PET-MAD-S 1.6+D3(BJ) (machine-learned potential) gives In₃Se₂S [#8] a shear modulus (Hill average) of 16.14 GPa, a Young's modulus (Hill average) of 41.22 GPa and a Poisson's ratio (Hill average) of 0.277. PBEsol predicts that a substitutional In impurity at the Zn site (InZn) in a sheet of zinc gallium sulfide (1 in 4) has a lattice constant a of 3.707 Å, a height between the outermost atoms of 8.971 Å, a mean distance from the doped site to its 6 nearest neighbours of 2.589 Å and a change in area per atom of 2.836 %.